Computed values

According to LC-ωPBE-D3(BJ)/SMD//B3LYP-D4, the aqueous cleavage of the Si-O bond of Si(NH2)3-OSiH3 (a cluster model of silicon oxynitride) by H3PO4 with H3O⁺ (3 further explicit waters, etchant at 1 mol/L, its parts already together, an alternative to the lowest path found, associative path) (remark: this method missed its lab check; a structure keeps a stray imaginary mode) has a Gibbs energy of activation at 25 °C taken as the largest increase from the reactants or any preceding minimum of 78.4 kJ mol⁻¹.
At the r2SCAN-D4/SMD//B3LYP-D4 level, H₂SO₄-mediated In–P bond scission in the InP model cluster In(OH)₂(H₂O)-PH₂ in water (via initial addition of the incoming ligand to the metal, 1 M etchant as a preformed complex, 3 added explicit waters) (remark: this method missed its lab check; the metal has fewer neighbors than in many solids, so may react far more easily than its film; the metal may hold too few waters; ωB97M-V's barriers on metals are below measured ones) shows a Δ‡G at 25 °C (greatest increase from the reactants or any preceding local minimum, counting those off the path) of 75.4 kJ mol⁻¹ and a log10 of the Eyring rate constant per bond (s⁻¹) at 25 °C and 1 M preassociated etchant of -0.4.
At the ωB97M-V/C-PCM//B3LYP-D4 level, the Si-Si bond of the SiGe cluster model SiF₃-Si(SiH₃)(GeH₃)₂ undergoing oxidation by peroxyacetic acid in aqueous solution (extra explicit H2O: 3, etchant: 1 mol/L, reaction type: multistep oxidation) (remark: this method missed its lab check) shows a Gibbs energy of activation at 25 °C taken as the largest increase from the reactants or any preceding minimum of 50.5 kJ mol⁻¹ and a log10 of the per-bond transition state theory rate in s⁻¹ at 25 °C in 1 M etchant of 3.9.
At the ωB97M-V/C-PCM//B3LYP-D4 level, HF₂⁻ attack on a GeH(SiH₃)₂-OH cluster representing SiGe with Ge–O bond rupture in aqueous medium (3 additional explicit water molecules, 1 M etchant, associative mechanism) (remark: this method missed its lab check) shows a Gibbs energy of activation at 25 °C taken as the largest increase from the reactants or any preceding minimum of 52.2 kJ mol⁻¹ and a log10 of the per-bond transition state theory rate in s⁻¹ at 25 °C in 1 M etchant of 3.6.
According to r2SCAN-D4/SMD//B3LYP-D4, the Si-O bond-breaking step in wet etching of a silylated oxide or low-k film by aqueous HF₂⁻ (cluster model Si(C₂H₅)(CH₃)₂-OSiH₃) (3 extra explicit H2O, [etchant] = 1 M, direct, adduct-free alternative to the lowest pathway found) (remark: this method missed its lab check) has a Gibbs energy of activation at 25 °C taken as the largest increase from the reactants or any preceding minimum of 90.7 kJ mol⁻¹.
According to LC-ωPBE-D3(BJ)/SMD//B3LYP-D4, the aqueous reaction in which HO₂⁻, keeping its O-O bond, cleaves the Ti-N bond of Ti(OH)₃-NH₂, modelling the oxidized surface of a nitride of Ti (3 addl. explicit H2O, 1 M etchant, alt. path (not lowest found), ligand association at the metal first) (remark: this method missed its lab check; the metal has fewer neighbors than in many solids, so may react far more easily than its film; the metal may hold too few waters; ωB97M-V's barriers on metals are below measured ones) has a Gibbs energy of activation at 25 °C taken as the largest increase from the reactants or any preceding minimum of 36.5 kJ mol⁻¹.
According to LC-ωPBE-D3(BJ)/SMD//B3LYP-D4, the aqueous cleavage of the Si-O bond of SiF2-O in the ring SiF2O(SiH2O) (a cluster model of strained SiO2) by F⁻ (3 additional explicit water molecules, 1 M etchant, associative mechanism) (remark: this method missed its lab check; rough, as its top isn't a saddle) has a Gibbs energy of activation at 25 °C taken as the largest increase from the reactants or any preceding minimum of 36.5 kJ mol⁻¹ and a log10 of the per-bond transition state theory rate in s⁻¹ at 25 °C in 1 M etchant of 6.4.
According to ωB97M-V/C-PCM//B3LYP-D4, Sc silicate Sc-O scission by OH⁻ (Sc(OH)₂(H₂O)-OSi(OH)₃ cluster, aqueous phase) (reactants plus 3 explicit H2O, etchant conc. 1 M, hydrolysis route) (remark: this method missed its lab check; the metal has fewer neighbors than in many solids, so may react far more easily than its film; the metal may hold too few waters; ωB97M-V's barriers on metals are below measured ones; forms with a further bridge, which can be much lower, were left out) has a Gibbs energy of activation at 25 °C taken as the largest increase from the reactants or any preceding minimum of 47.3 kJ mol⁻¹ and a log10 of the per-bond transition state theory rate in s⁻¹ at 25 °C in 1 M etchant of 4.5.